Calculated properties

We ran HSE06 on WNi2Pd2 (No. 8) and found that its formation enthalpy is 0.01 eV per atom.

When CdHg2S2Se (No. 36) is calculated with optB88-vdW (remark: doubtful: it includes the strain energy of another functional's geometry), the formation enthalpy is -0.32 eV per atom.

When ordered In0.375Ga0.625P0.25As0.75 (No. 160) is calculated with r2SCAN, the formation enthalpy is -0.39 eV per atom.

When ordered Cd0.6Hg0.4Se0.2Te0.8 (No. 160) is calculated with LDA (remark: doubtful: it includes the strain energy of another functional's geometry), the formation enthalpy is -0.28 eV per atom.

We ran PBEsol on Pb2AuI7 (No. 2) and found that its formation enthalpy is -0.61 eV per atom.

We ran r²SCAN+rVV10 on Y2Si2Se7 (C2/m) (remark: doubtful: it includes the strain energy of another functional's geometry) and found that its formation enthalpy is -1.06 eV per atom.

When SrCaMgGa (F-43m) is calculated with LDA, the formation enthalpy is -0.25 eV per atom.

We ran r2SCAN on K2YO6I (Fm-3m) and found that its formation enthalpy is -1.91 eV per atom.

We ran HSE06 on Ta2NbAsB2 (No. 38) and found that its formation enthalpy is -0.10 eV per atom.

When Ca2Al2Se5 (No. 164) is calculated with rVV10, the formation enthalpy is -1.34 eV per atom.

We ran BEEF-vdW on HfSn4Se9Te (No. 156) and found that its formation enthalpy is -0.48 eV per atom.

When SrLa2InN (No. 123) is calculated with MS-B86bl, the formation enthalpy is -0.75 eV per atom.

We ran PBEsol on HgCd5S4Te2 (No. 146) and found that its formation enthalpy is -0.45 eV per atom.

When Pt5Au (Cmmm) is calculated with LDA (remark: doubtful: it includes the strain energy of another functional's geometry), the formation enthalpy is 0.05 eV per atom.

We ran rMS-RPBEl on ordered MgSe0.5Te0.5 (No. 166) and found that its formation enthalpy is -1.02 eV per atom.

We ran PET-OMat-S (machine-learned potential) on Cd3PbSe4 (No. 47) and found that its formation enthalpy is -0.48 eV per atom.

When Sr3Ca3SiS8 (R-3m) is calculated with rev-vdW-DF2, the formation enthalpy is -1.94 eV per atom.

When aluminum monoselenide (AlSe) (No. 160) is calculated with HSE06+D3(BJ) (remark: doubtful: it includes the strain energy of another functional's geometry), the formation enthalpy is -0.79 eV per atom.

When Hg2Al (No. 65) is calculated with PBEsol, the formation enthalpy is 0.10 eV per atom.

When AgHgAlTe3 (No. 8) is calculated with r2SCAN, the formation enthalpy is -0.34 eV per atom.

We ran PET-OMat-S (machine-learned potential) on RuTeSe (No. 31) and found that its formation enthalpy is -0.34 eV per atom.

We ran SevenNet-l3i5 (machine-learned potential) on RbAg2Cl3 (No. 71) and found that its formation enthalpy is -0.99 eV per atom.

We ran LDA on K2LaYO4 (P2/m) and found that its formation enthalpy is -3.00 eV per atom.

When MoWO6 (Pma2) is calculated with HSE06, the formation enthalpy is -2.00 eV per atom.